Relaxed structures from a DFT study of Te on P's site at the In core of the 30° Shockley partial in InP (F-43m)

They can include metastable forms and reference structures, such as a clean host or a free molecule. Learned potentials proposed many of the starting structures, and made any amorphous part.

The defect in the perfect supercell (In288P287Te, charge +1), relaxed in r2SCAN:
576
Lattice="21.7031 -20.4618 0 21.7031 20.4618 0 0 0 16.707" pbc="T T T"
P 21.707 -17.9 0.001
In 24.12 -17.05 0.001
P 16.881 -14.488 0.001
P 24.114 -14.493 0.001
In 19.294 -13.637 0.001
In 26.525 -13.644 0.001
P 12.058 -11.081 0
P 19.291 -11.081 0.001
P 26.521 -11.085 0.001
In 14.469 -10.228 0
In 21.702 -10.23 0.001
In 28.931 -10.238 0.004
P 14.468 -7.672 0
P 21.701 -7.673 0
P 28.931 -7.676 0.001
In 9.647 -6.819 0
In 16.879 -6.82 0
In 24.11 -6.821 0
In 31.341 -6.836 0.02
P 9.647 -4.263 0
P 16.878 -4.264 0
P 24.107 -4.264 -0.001
P 31.291 -4.271 0.017
P 38.632 -4.272 0.039
In 4.831 -3.409 0
In 12.058 -3.411 0
In 19.288 -3.411 0
In 26.513 -3.407 0
P 4.826 -0.852 0.001
P 12.058 -0.854 0
P 19.291 -0.854 0
P 26.52 -0.851 0.001
P 33.749 -0.794 0.019
P 41.004 -0.848 0.002
In 0.013 0.006 0.002
In 7.238 -0.002 0.001
In 14.469 -0.004 0
In 21.7 0 0
In 28.924 0.01 0.008
In 36.184 0.014 0.021
P 7.235 2.556 0.001
P 14.469 2.554 0
P 21.703 2.557 0
P 28.935 2.563 0.001
P 36.173 2.566 0.002
In 9.647 3.404 0.001
In 16.881 3.402 0
In 24.112 3.411 0
In 31.342 3.422 0
In 38.587 3.421 0.004
P 9.644 5.962 0.001
P 16.883 5.961 0.001
P 24.115 5.968 0
P 31.348 5.976 0
In 12.057 6.806 0.002
In 19.294 6.814 0.001
In 26.525 6.823 0
In 33.76 6.826 0
P 12.057 9.368 0.002
P 19.296 9.374 0.002
P 26.527 9.38 0
In 14.482 10.18 0.02
In 21.708 10.228 0
In 28.938 10.235 0
P 14.494 12.746 0.038
P 21.709 12.787 0.002
P 28.939 12.791 0
In 24.122 13.642 0.001
P 24.122 16.199 0.001
In 19.344 17.057 0.02
In 33.617 -3.308 0.238
In 20.502 -17.047 2.09
P 20.497 -14.492 2.089
P 27.731 -14.495 2.089
In 15.676 -13.635 2.09
In 22.909 -13.641 2.089
P 15.674 -11.08 2.089
P 22.906 -11.084 2.089
P 30.14 -11.088 2.09
In 10.852 -10.228 2.088
In 18.086 -10.229 2.089
In 25.316 -10.233 2.09
P 10.852 -7.672 2.088
P 18.084 -7.672 2.089
P 25.314 -7.676 2.089
P 32.548 -7.684 2.098
In 13.263 -6.82 2.089
In 20.495 -6.821 2.088
In 27.722 -6.825 2.092
In 34.951 -6.837 2.101
P 6.032 -4.262 2.089
P 13.263 -4.263 2.088
P 20.494 -4.264 2.088
P 27.703 -4.267 2.096
P 34.979 -4.272 2.136
In 8.444 -3.41 2.089
In 15.673 -3.412 2.088
In 22.902 -3.41 2.088
In 30.096 -3.404 2.116
In 37.388 -3.391 2.101
P 1.212 -0.851 2.091
P 8.442 -0.853 2.089
P 15.674 -0.854 2.089
P 22.905 -0.853 2.088
P 30.136 -0.847 2.093
P 37.386 -0.843 2.099
In 3.624 0.002 2.09
In 10.853 -0.003 2.089
In 18.085 -0.003 2.088
In 25.313 0.003 2.09
In 32.533 0.043 2.117
In 39.804 0.009 2.092
P 3.619 2.559 2.09
P 10.852 2.555 2.09
P 18.087 2.554 2.089
P 25.319 2.559 2.088
P 32.549 2.587 2.096
P 39.791 2.562 2.09
In 6.031 3.409 2.089
In 13.264 3.402 2.089
In 20.497 3.408 2.089
In 27.727 3.416 2.09
In 34.967 3.422 2.092
P 13.264 5.962 2.09
P 20.499 5.966 2.089
P 27.731 5.972 2.088
P 34.967 5.975 2.09
In 8.439 6.814 2.089
In 15.68 6.798 2.095
In 22.91 6.82 2.088
In 30.141 6.827 2.088
P 15.687 9.356 2.105
P 22.911 9.378 2.089
P 30.143 9.383 2.088
In 10.849 10.214 2.091
In 18.094 10.223 2.091
In 25.323 10.232 2.088
P 18.092 12.784 2.092
P 25.323 12.789 2.089
In 20.508 13.636 2.091
In 27.735 13.643 2.089
P 20.522 16.195 2.105
In 22.932 17.054 2.095
P 21.705 -17.903 4.178
In 24.117 -17.05 4.178
P 16.88 -14.492 4.178
P 24.114 -14.494 4.177
In 19.292 -13.639 4.178
In 26.526 -13.643 4.178
P 12.057 -11.079 4.177
P 19.29 -11.083 4.178
P 26.524 -11.085 4.177
In 14.469 -10.228 4.178
In 21.701 -10.231 4.178
In 28.934 -10.235 4.178
P 14.468 -7.672 4.177
P 21.699 -7.675 4.177
P 28.932 -7.675 4.178
In 9.648 -6.819 4.177
In 16.879 -6.82 4.177
In 24.108 -6.822 4.178
In 31.339 -6.821 4.185
P 9.649 -4.262 4.177
P 16.878 -4.264 4.176
P 24.101 -4.264 4.179
P 31.343 -4.262 4.179
P 38.591 -4.265 4.178
In 4.833 -3.409 4.179
In 12.059 -3.411 4.177
In 19.287 -3.412 4.176
In 26.505 -3.407 4.185
In 33.751 -3.403 4.21
P 4.827 -0.852 4.178
P 12.058 -0.854 4.177
P 19.291 -0.855 4.176
P 26.519 -0.851 4.178
P 41 -0.851 4.179
P 33.757 -0.847 4.18
In 0.008 0.003 4.178
In 7.239 0 4.178
In 14.47 -0.004 4.177
In 21.699 0 4.177
In 28.926 0.008 4.181
In 36.169 0.01 4.186
P 7.236 2.558 4.178
P 14.47 2.554 4.178
P 21.703 2.557 4.176
P 28.933 2.564 4.178
P 36.172 2.563 4.179
In 9.647 3.407 4.178
In 16.883 3.4 4.179
In 24.112 3.412 4.176
In 31.339 3.429 4.186
In 38.585 3.415 4.179
P 9.646 5.966 4.177
P 16.886 5.958 4.182
P 24.115 5.969 4.176
P 31.346 5.982 4.18
In 12.058 6.813 4.178
In 19.295 6.816 4.178
In 26.525 6.824 4.177
In 33.76 6.827 4.178
P 12.059 9.373 4.179
P 19.297 9.375 4.179
P 26.528 9.38 4.176
In 14.47 10.221 4.18
In 21.709 10.228 4.178
In 28.938 10.236 4.176
P 14.473 12.782 4.178
P 21.708 12.786 4.18
P 28.939 12.792 4.176
In 16.884 13.638 4.178
In 24.121 13.641 4.178
P 24.126 16.198 4.182
In 19.302 17.055 4.181
In 20.501 -17.049 6.266
P 20.497 -14.493 6.266
P 27.731 -14.495 6.266
In 15.675 -13.638 6.266
In 22.909 -13.641 6.265
P 15.673 -11.082 6.266
P 22.907 -11.084 6.266
P 30.142 -11.086 6.265
In 10.852 -10.227 6.266
In 18.084 -10.23 6.266
In 25.317 -10.233 6.265
P 10.852 -7.671 6.266
P 18.084 -7.674 6.266
P 25.315 -7.675 6.265
P 32.554 -7.677 6.265
In 13.264 -6.819 6.265
In 20.494 -6.822 6.265
In 27.722 -6.821 6.265
In 34.965 -6.83 6.265
P 6.037 -4.263 6.266
P 13.263 -4.263 6.266
P 20.488 -4.265 6.266
P 27.723 -4.263 6.265
P 34.978 -4.271 6.265
In 8.447 -3.41 6.266
In 15.674 -3.412 6.265
In 22.895 -3.409 6.265
In 30.129 -3.405 6.265
In 37.386 -3.406 6.265
P 1.21 -0.852 6.266
P 8.443 -0.852 6.266
P 15.675 -0.855 6.266
P 22.904 -0.853 6.265
P 37.381 -0.851 6.266
P 30.138 -0.849 6.265
In 3.623 0.001 6.266
In 10.854 -0.001 6.265
In 18.086 -0.006 6.265
In 25.311 0.004 6.265
In 32.545 0.012 6.265
In 39.794 0.006 6.266
P 3.618 2.558 6.266
P 10.853 2.557 6.265
P 18.089 2.551 6.265
P 25.317 2.56 6.265
P 32.552 2.566 6.266
P 39.791 2.56 6.266
In 6.03 3.409 6.265
In 13.265 3.405 6.265
In 20.498 3.407 6.265
In 27.725 3.417 6.265
In 34.963 3.419 6.266
P 13.265 5.964 6.265
P 20.501 5.966 6.266
P 27.73 5.973 6.266
P 34.966 5.973 6.266
In 8.44 6.816 6.265
In 15.677 6.813 6.265
In 22.911 6.819 6.265
In 30.138 6.834 6.266
P 15.678 9.373 6.265
P 22.914 9.376 6.266
P 30.142 9.388 6.266
In 10.848 10.224 6.265
In 18.09 10.227 6.265
In 25.324 10.231 6.266
P 18.089 12.787 6.265
P 25.325 12.788 6.266
In 20.503 13.64 6.265
In 27.736 13.643 6.266
P 20.504 16.198 6.266
In 22.917 17.053 6.266
In 31.338 -6.821 8.345
In 26.505 -3.407 8.345
In 33.75 -3.404 8.32
In 28.926 0.008 8.349
In 36.169 0.01 8.346
In 31.339 3.429 8.346
P 16.886 5.958 8.349
P 24.126 16.198 8.349
P 21.705 -17.903 8.354
In 24.117 -17.051 8.354
P 16.88 -14.492 8.354
P 24.114 -14.494 8.354
In 19.292 -13.639 8.353
In 26.526 -13.643 8.353
P 12.057 -11.08 8.354
P 19.29 -11.083 8.354
P 26.524 -11.085 8.354
In 14.469 -10.228 8.354
In 21.701 -10.232 8.353
In 28.934 -10.235 8.352
P 14.468 -7.672 8.354
P 21.699 -7.675 8.354
P 28.932 -7.675 8.352
In 9.648 -6.819 8.354
In 16.879 -6.821 8.354
In 24.108 -6.822 8.353
P 9.649 -4.262 8.354
P 16.878 -4.264 8.354
P 24.101 -4.264 8.351
P 31.342 -4.262 8.35
P 38.59 -4.265 8.352
In 4.833 -3.409 8.352
In 12.059 -3.411 8.354
In 19.287 -3.412 8.355
P 4.827 -0.852 8.353
P 12.058 -0.854 8.354
P 19.29 -0.855 8.355
P 26.519 -0.851 8.352
P 41 -0.852 8.352
P 33.757 -0.847 8.351
In 0.008 0.003 8.353
In 7.239 0 8.354
In 14.47 -0.004 8.354
In 21.699 0 8.354
P 7.236 2.558 8.353
P 14.47 2.554 8.353
P 21.703 2.557 8.354
P 28.933 2.564 8.352
P 36.172 2.563 8.353
In 9.647 3.407 8.353
In 16.882 3.4 8.352
In 24.112 3.412 8.355
In 38.585 3.415 8.353
P 9.646 5.966 8.353
P 24.115 5.968 8.355
P 31.346 5.981 8.352
In 12.058 6.812 8.353
In 19.295 6.816 8.353
In 26.525 6.824 8.354
In 33.76 6.827 8.353
P 12.058 9.373 8.351
P 19.297 9.375 8.351
P 26.528 9.38 8.355
In 14.47 10.221 8.35
In 21.709 10.228 8.352
In 28.938 10.236 8.355
P 14.473 12.782 8.352
P 21.708 12.786 8.351
P 28.939 12.792 8.355
In 16.885 13.638 8.352
In 24.121 13.641 8.353
In 19.302 17.055 8.35
In 20.502 -17.047 10.442
P 20.497 -14.492 10.442
P 27.731 -14.495 10.442
In 15.676 -13.635 10.441
In 22.909 -13.641 10.442
P 15.674 -11.08 10.442
P 22.906 -11.084 10.442
P 30.14 -11.088 10.441
In 10.852 -10.228 10.443
In 18.086 -10.229 10.442
In 25.316 -10.234 10.441
P 10.852 -7.672 10.443
P 18.085 -7.672 10.442
P 25.314 -7.676 10.441
P 32.548 -7.684 10.432
In 13.263 -6.82 10.442
In 20.495 -6.821 10.442
In 27.722 -6.825 10.438
In 34.951 -6.838 10.429
P 6.032 -4.262 10.442
P 13.263 -4.263 10.443
P 20.494 -4.264 10.443
P 27.702 -4.267 10.434
P 34.979 -4.272 10.393
In 8.444 -3.41 10.442
In 15.673 -3.412 10.443
In 22.902 -3.41 10.442
In 30.096 -3.404 10.414
In 37.388 -3.391 10.429
P 1.212 -0.851 10.441
P 8.442 -0.853 10.442
P 15.674 -0.854 10.442
P 22.905 -0.853 10.442
P 30.136 -0.848 10.438
P 37.385 -0.843 10.433
In 3.624 0.002 10.441
In 10.853 -0.003 10.442
In 18.085 -0.003 10.442
In 25.313 0.003 10.441
In 32.533 0.042 10.414
In 39.803 0.009 10.439
P 3.619 2.559 10.441
P 10.852 2.555 10.441
P 18.087 2.554 10.442
P 25.319 2.559 10.442
P 32.549 2.587 10.435
P 39.791 2.562 10.441
In 6.031 3.409 10.442
In 13.264 3.402 10.441
In 20.497 3.408 10.442
In 27.727 3.416 10.441
In 34.968 3.421 10.439
P 13.264 5.962 10.44
P 20.499 5.966 10.441
P 27.731 5.971 10.443
P 34.967 5.975 10.442
In 8.439 6.814 10.441
In 15.68 6.798 10.436
In 22.91 6.82 10.442
In 30.141 6.827 10.443
P 15.687 9.356 10.425
P 22.911 9.378 10.442
P 30.143 9.383 10.443
In 10.849 10.214 10.439
In 18.094 10.223 10.44
In 25.323 10.231 10.443
P 18.092 12.784 10.438
P 25.323 12.789 10.442
In 20.508 13.636 10.44
In 27.735 13.643 10.442
P 20.522 16.194 10.426
In 22.931 17.054 10.436
In 33.617 -3.309 12.292
P 21.707 -17.9 12.53
In 24.12 -17.05 12.53
P 16.88 -14.488 12.53
P 24.114 -14.493 12.53
In 19.294 -13.637 12.53
In 26.525 -13.644 12.53
P 12.058 -11.081 12.531
P 19.291 -11.081 12.53
P 26.521 -11.085 12.53
In 14.469 -10.228 12.531
In 21.702 -10.23 12.53
In 28.93 -10.238 12.527
P 14.468 -7.672 12.531
P 21.701 -7.673 12.531
P 28.931 -7.677 12.529
In 9.647 -6.819 12.531
In 16.879 -6.82 12.531
In 24.11 -6.821 12.53
In 31.341 -6.837 12.51
P 9.647 -4.263 12.531
P 16.878 -4.264 12.531
P 24.107 -4.264 12.531
P 31.291 -4.271 12.512
P 38.631 -4.272 12.492
In 4.831 -3.409 12.531
In 12.058 -3.411 12.531
In 19.288 -3.411 12.531
In 26.513 -3.407 12.53
P 4.826 -0.852 12.53
P 12.058 -0.854 12.531
P 19.291 -0.854 12.531
P 26.52 -0.851 12.53
P 33.749 -0.795 12.512
P 41.004 -0.849 12.529
In 0.013 0.006 12.529
In 7.238 -0.002 12.53
In 14.469 -0.004 12.53
In 21.7 0 12.531
In 28.924 0.009 12.522
In 36.184 0.013 12.511
P 7.235 2.556 12.53
P 14.469 2.554 12.53
P 21.703 2.557 12.531
P 28.935 2.563 12.53
P 36.173 2.565 12.53
In 9.647 3.404 12.53
In 16.881 3.402 12.53
In 24.112 3.412 12.53
In 31.342 3.422 12.531
In 38.587 3.42 12.527
P 9.644 5.962 12.53
P 16.883 5.961 12.53
P 24.115 5.968 12.531
P 31.348 5.976 12.532
In 12.057 6.806 12.529
In 19.294 6.814 12.53
In 26.525 6.823 12.531
In 33.76 6.826 12.531
P 12.057 9.367 12.529
P 19.296 9.374 12.529
P 26.527 9.38 12.531
In 14.481 10.179 12.51
In 21.708 10.228 12.531
In 28.938 10.235 12.531
P 14.494 12.746 12.492
P 21.709 12.787 12.529
P 28.938 12.791 12.531
In 16.904 13.625 12.536
In 24.122 13.642 12.53
P 24.122 16.199 12.53
In 19.344 17.057 12.51
In 20.513 -17.036 14.619
P 20.501 -14.483 14.619
P 27.724 -14.501 14.619
In 15.675 -13.637 14.619
In 22.913 -13.636 14.619
P 15.674 -11.082 14.619
P 22.909 -11.08 14.619
P 30.122 -11.103 14.619
In 10.852 -10.228 14.619
In 18.085 -10.229 14.619
In 25.319 -10.231 14.619
P 10.852 -7.672 14.619
P 18.084 -7.673 14.619
P 25.318 -7.673 14.619
P 32.509 -7.715 14.618
In 34.966 -7.125 14.618
In 13.263 -6.82 14.619
In 20.495 -6.821 14.619
In 27.726 -6.822 14.619
P 6.032 -4.262 14.619
P 13.263 -4.263 14.619
P 20.493 -4.264 14.619
P 27.723 -4.263 14.619
Te 34.969 -4.265 14.618
In 8.444 -3.41 14.619
In 15.674 -3.412 14.619
In 22.901 -3.41 14.619
In 30.121 -3.39 14.618
In 37.664 -3.309 14.619
P 1.21 -0.852 14.619
P 8.441 -0.853 14.619
P 15.674 -0.854 14.619
P 22.906 -0.853 14.619
P 30.129 -0.842 14.619
P 37.402 -0.795 14.62
In 3.623 0 14.619
In 10.853 -0.003 14.619
In 18.085 -0.004 14.619
In 25.314 0.003 14.619
In 32.529 0.015 14.619
In 39.828 0.041 14.619
P 3.616 2.556 14.619
P 10.852 2.555 14.619
P 18.087 2.554 14.619
P 25.319 2.559 14.619
P 32.553 2.567 14.619
P 39.8 2.585 14.619
In 6.028 3.404 14.619
In 13.264 3.403 14.619
In 20.497 3.408 14.619
In 27.727 3.415 14.619
In 34.966 3.418 14.619
P 13.264 5.962 14.619
P 20.499 5.966 14.619
P 27.731 5.971 14.619
P 34.966 5.971 14.619
In 8.432 6.801 14.619
In 15.677 6.805 14.619
In 22.91 6.819 14.619
In 30.141 6.828 14.619
P 15.678 9.367 14.619
P 22.911 9.377 14.619
P 30.143 9.383 14.619
In 10.827 10.181 14.619
In 18.092 10.214 14.619
In 25.323 10.232 14.619
P 18.101 12.778 14.619
P 25.323 12.789 14.619
In 20.515 13.641 14.619
In 27.735 13.643 14.619
P 20.509 16.199 14.619
In 22.924 17.054 14.619
In 16.904 13.625 16.702
